Simulation summary

Within r2SCAN+rVV10, a substrate-free HfO$_{2}$ film with a thickness of 8 cation layers, cut parallel to the (101) plane of the polar Pca21 crystal (polar axis [001], adsorbed species: OH⁻ (positive face) and H⁺ (negative face), 2 each per 36 Å²) (remark: not checked against measurements; sensitive to the arrangement of H) is found to have a vacuum level difference between the polar faces (positive minus negative) of 0.00 eV and a shift in bulk-based ionization potential from the bare-slab value (averaged over both surfaces) of -1.39 eV.
a substrate-free ZrO$_{2}$ film with a thickness of 6 cation layers, cut parallel to the (001) plane of the polar Pca21 crystal (polar axis: c, cell area: 27 Å², HF uptake: 2 per face per cell, face labels: as-cut polarization) was studied in r2SCAN on r2SCAN+rVV10 geometries (remark: not checked against measurements; the film left that phase as it relaxed, and what it became depends on the search; sensitive to the arrangement of H), where its vacuum level difference between the polar faces (positive minus negative) equals -0.01 eV.